DFT-PBE run on FeSbO₄ (F222) finished: largest atomic spin magnetic moment = 3.597 μ_B
r2SCAN+rVV10 run on Pt₃Hg (Pm3̄m), (111)-oriented surface, 6.9 Å thick film (remark: doubtful: it includes the strain energy of another functional's geometry) finished: specific surface energy = 1.48 J m⁻²
DFT (LDA) run on NbSnS2Se2 (Cm), sheet, 2 layers finished: work function = 5.78 eV
PBE+D3(BJ) run on TaTe₂ (P6₃/mmc), substitutional arsenic impurity at the tellurium site, on 1 of 16 sublattice sites (remark: doubtful: the cells may differ in a second way, such as a distortion that only some of them made, so their differences needn't come from the stated change) finished: D(E) averaged from about 0.4 eV below to about 0.4 eV above EF = 0.637 states/eV per atom
DFT-r2SCAN run on ordered In₀.₅Al₀.₅P (Cm) (remark: doubtful) finished: me* = 0.36 m_e
WC run on hcp Pb (P6₃/mmc), (0001)-oriented surface, 5.8 Å thick film finished: specific surface energy = 0.34 J m⁻² [experiment: Pb (Fm-3m): mean surface energy = 0.56 J/m² (generally measured just below the melting point)]
DFT-PBE run on γ-TiCu (P4/nmm), (001) surface, 11.7 Å film finished: D(E) averaged from about 0.2 eV below to about 0.2 eV above EF = 1.100 states/eV per atom
MACE-MPA-0 (machine-learned potential) run on ordered In₀.₄Al₀.₆As (R3m) finished: cell volume per atom = 25.7 Å³/atom